With r²SCAN+U+rVV10, we obtain for tetragonal spinel Cu2GeO4 a net magnetic moment μ of 0.0 μB per atom.

With r²SCAN+rVV10, we obtain for triclinic Au2SbSe3 in P1, No. 1 a net magnetic moment μ of 0.0 μB per atom.

With r²SCAN, we obtain for orthorhombic diplatinum trioxide in Cmce, No. 64 a net magnetic moment μ of 0.0 μB per atom.

Calculations on SrMn2As2 in I4/mmm with r²SCAN yield a net magnetic moment μ of 0.0 μB per atom.

With r²SCAN, we obtain for hexagonal OsRe4WC3 in P63mc, No. 186 a net magnetic moment μ of 0.0 μB per atom.

Calculations on orthorhombic ZrY4Si in Pbcm, No. 57 with r²SCAN (remark: the magnetic order is undecided) yield a net magnetic moment μ of 0.3 μB per atom.

With r²SCAN, we obtain for orthorhombic TaMg3O5 in Pmma, No. 51 a net magnetic moment μ of 0.0 μB per atom.

Calculations on SrMgIn2O5 in Pnnm with r²SCAN yield a net magnetic moment μ of 0.0 μB per atom.

With r²SCAN, we obtain for hexagonal Cu2Ru5Hf in P-6m2, No. 187 (remark: the magnetic order is undecided) a net magnetic moment μ of 0.0 μB per atom.

Calculations on TiWSn2 in P4/n with r²SCAN yield a net magnetic moment μ of 0.0 μB per atom.

Calculations on orthorhombic BiCoGaO6 in Pnma, No. 62 with r²SCAN+U+rVV10 (remark: the magnetic order is undecided) yield a net magnetic moment μ of 0.1 μB per atom.

Calculations on Mn2IrAl in P4/mmm with r²SCAN yield a net magnetic moment μ of 0.1 μB per atom.